At the DD-PBE0 on HSE06 geometries level, the (Nb$_{Hf}$ + La$_{Hf}$) complex in monoclinic hafnium(IV) oxide (#14) (charge -1, spin 1/2, about C1 symmetry, nucleus: Hf with 7 O at 2.05 to 2.23 Å, 3.38 Å from the atom with the most spin) (remark: hardly checked against measurements for such a metal; the isotropic part lacks core polarization) shows a ¹⁷⁷Hf isotropic hyperfine parameter a$_{iso}$ of 17.7 MHz and a ¹⁷⁷Hf dipolar HFC A$_{dip}$ (A∥ = A$_{iso}$ + 2A_dip) of 0.39 MHz.